DFT results

With LDA, we obtain for PbZn₃S₂Se₂ [Pm] (remark: doubtful: it includes the strain energy of another functional's geometry) a ΔE_f of -0.6 eV atom⁻¹. Calculations on LaRu [P6₃/mmc] with MACE-MPA-0 (machine-learned potential) yield a ΔE_f of -0.1 eV atom⁻¹. Calculations on RhPdZnGe [P4mm] with PET-OMat-S (machine-learned potential) (remark: without LO-TO splitting) yield a maximum zone-center phonon frequency (no LO-TO splitting) of 197 1/cm. With optB88-vdW, we obtain for HfZrSi [Ima2] a DOS within ~0.4 eV of E_F of 0.527 states/eV per atom and a mixing enthalpy with respect to I4/mcm Hf₂Si and I4/mcm Zr₂Si of 2.920 meV per atom. With PBEsol, we obtain for NiNbP₂ [P6₃/mmc] a lowest optical phonon frequency at Γ (imaginary shown as negative) of 130.3 1/cm, a basal-plane ρ_e-ph at 300 K of 21.34 uOhm cm, a c-axis ρ_e-ph at 300 K of 9.554 uOhm cm, an electron-phonon interaction constant lambda of 0.299 and an electronic mean free path ℓ at 300 K of 9.627 nm. With HSE06, we obtain for CaAlF₆ [Fm-3m] (remark: without LO-TO splitting) a maximum zone-center phonon frequency (no LO-TO splitting) of 586 1/cm. Calculations on CuAg₂O [C2/m] with r²SCAN yield an average distance from Ag to its 2 nearest neighbors of 2.358 Å and an average distance from Cu to its 2 nearest neighbors of 2.003 Å. Calculations on KTlO₂ [P6₃/mmc] (cell parameters taken from KInO₂) with PBEsol yield a lowest optical phonon frequency at Γ (imaginary shown as negative) of 45.76 1/cm. With PET-MAD-S 1.6 (machine-learned potential), we obtain for ZrTiCo₂Cu₂In₂ [P-4m2] (-0.8% isotropic strain within the (110) plane) a lowest optical phonon frequency at Γ (imaginary shown as negative) of 48.05 1/cm. With HLE16, we obtain for Ag2CdGeS3Se [Cm] (remark: doubtful) an orientationally averaged effective hole mass (harmonic average) of 1.491 m0. With PET-OMat-S (machine-learned potential), we obtain for ZnSnBi₂ [I-42d] a C44 of 20.94 GPa, a polycrystalline Poisson's ratio ν (Hill average) of 0.317, a polycrystalline longitudinal sound velocity of 2.801 km/s, a v_t (polycrystal) of 1.451 km/s and a Θ_D (elastic) of 146.0 K. With PBEsol, we obtain for phi-AgIn₂ [I4/mcm] (-2% isotropic strain within the (001) plane) (remark: doubtful: the k-mesh, or the interpolation on it, may be too coarse) a strain energy per atom of 6.327 meV per atom. Calculations on Ba4SnSiO8 [Pm] with r²SCAN (remark: doubtful) yield an orientationally averaged effective hole mass (harmonic average) of 4.962 m0. With HSE06, we obtain for α-ThSi2-type lanthanum digermanide [I4₁/amd] a V/N of 24 A^3/atom. Calculations on Eu₂FeH₆ [Fm-3m] (-1% isotropic strain within the (001) plane) with N12 yield a largest local spin magnetic moment μ_spin of 6.654 Bohr magnetons, a strain energy per atom of 1.163 meV per atom and a mean in-plane stress σ_∥ (positive = tensile) of -1.428 GPa. Calculations on zinc telluride (ZnTe) [P6₄22] (uniaxial strain ε = -0.8% along [1-100]) with PBEsol on HSE06 bands + spin-orbit coupling yield an orientation-averaged electron mobility at 300 K of 1650 cm²/Vs, an electron mobility along the stress direction at 300 K of 1479 cm²/Vs, an average μ_e perpendicular to the stress direction at T = 300 K of 1735 cm²/Vs, a hole mobility at 300 K averaged over x, y and z of 152.5 cm²/Vs, a μ_p (∥ stress, 300 K) of 52.16 cm²/Vs and a 300 K mobility of holes averaged over directions perpendicular to the stress of 202.7 cm²/Vs. In experiments on unstrained ZnTe (F-43m), the hole mobility is 100 cm²/(V s) (298 K). In experiments on unstrained ZnTe (zincblende, F-43m), the electron mobility is 330 cm²/(V s). With PBEsol, we obtain for Mn₃PdPt₂Ni₆ [C2/m] a net spin moment of 1.2 μ_B/atom. Calculations on BeCN₂ [I-4m2] (uniaxial strain ε = -1% along [001]) with PBEsol yield a V/N of 9 A^3/atom. With PBEsol+D3(BJ), we obtain for CsLiCdS₂ [P3m1] an electron effective mass of 0.21 m0. With r²SCAN, we obtain for CrVO4-type indium orthophosphate an ε(0) of 8. Calculations on Ga₂AlB₂Sb₅ [R3m] with HSE06 yield a ΔE_f of 0.1 eV atom⁻¹. Calculations on CsSrGaCl₆ [P312] with PBEsol yield a theoretical min. direct gap of 3.750 eV. With r2SCAN0, we obtain for Ir4P4Te3S [R3] a mixing enthalpy with respect to P213 IrPTe and P213 IrPS of 68.24 meV per atom. Calculations on Sn₅S₂Te₃ [Cm] with r²SCAN yield a lowest optical phonon frequency at Γ (imaginary shown as negative) of 34.52 1/cm.